Computed values

Within hybrid DFT (HSE06), the (0001) surface of Sc4Rh2Ga [R-3m] (7.3 Å film) is found to have a calculated E_gap of 0.00 eV.
Within Stillinger-Weber (force field), the (010) facet of ZnCdSSe [Pm] (14.1 Å slab) is found to have a specific surface energy of 0.89 J/m2.
SnNbK2O6 [Fm-3m] was studied in r²SCAN+SOC, where its DOS near EF (about ±0.4 eV) equals 0.490 states/eV per atom.
IrGeP [Pmn21] was studied in HISS, where its effective mass of electrons equals 0.59 m₀.
The (100) surface of CaCu2P2 [P4/nmm] (7.9 Å film) was studied in DFT (r2SCAN), where its specific surface energy equals 0.92 J/m2.
The (110) facet of zinc metavanadate [Amm2] (5.6 Å slab) was studied in hybrid DFT (HSE06), where its IP equals 8.73 eV.
Indium on the tin site (In_Sn) in dolomite-type BaB2SnO6 (on 1 of 4 sublattice sites) was studied in DFT (r2SCAN), where its a equals 5.066 Å, its c-axis lattice parameter equals 17.66 Å, its average nearest-neighbor distance at the 6-coordinate dopant site equals 2.145 Å and its ΔV_atom/V_atom equals 1.181 %.
Within PBEsol+DMFT, MoHf5N6 [P-62m] is found to have a largest long-lived d-shell local moment in the paramagnetic state of 0.099 Bohr magnetons, a largest instantaneous d-shell magnetic moment of 1.621 Bohr magnetons and a quasiparticle mass renormalization of 1.031.
Within hybrid DFT (HSE06), zircon-type scandium arsenate is found to have a calculated largest spacing between adjacent energy levels near the Fermi level of 5.846 eV and a calculated energy separation between the highest filled and lowest empty states of 5.846 eV.
Silver on the gold site (Ag_Au) (next to 2 In, 2 Sb and 2 Sn) in SnInAu4Sb2 [I4/mmm] (on 1 of 16 sublattice sites) was studied in DFT (r2SCAN), where its DOS near EF (about ±0.4 eV) equals 0.455 states/eV per atom.
Within DFT (PBEsol), Ga4AuPtRh8Fe2 [I4/mmm] is found to have a DOS near EF (about ±0.4 eV) of 0.803 states/eV per atom, a spin polarisation near the Fermi level of 7.11 %, an isotropic shear modulus μ (Hill approximation) of 73.39 GPa, a polycrystalline Young's modulus (Hill) of 198.6 GPa, a max. Γ phonon freq. (computed cell) of 260.4 1/cm and a largest on-site spin moment of 3.056 Bohr magnetons.
Within SevenNet-l3i5 (machine-learned potential), Sb substituting for Mo (next to 4 S and 2 Se) in MoVS3Se [P1] (1 in 4) (remark: doubtful: it includes the strain energy of another functional's geometry) is found to have a substitutional energy of 3.91 eV.
The (001) facet of PdPb2Cl6 [P2_1/c] (16.1 Å slab) was studied in DFT (PBEsol), where its IP equals 6.30 eV.
A neutral rhodium antisite on the gallium site (Rh_Ga) in Ga2PtRh3 [P2/m] (24-atom host supercell, chemical potentials taken from the elemental phases) was studied in PET-OMat-S (machine-learned potential), where its energy of formation equals 1.70 eV.
Within DFT-LDA, the (100) surface of Hg2SiS4 [I-42m] (8.7 Å film) is found to have a calculated E_gap of 1.67 eV.
The (010) facet of Ru2WV3 [Cmmm] (12.7 Å slab) was studied in DFT (r2SCAN), where its calculated E_gap equals 0.00 eV.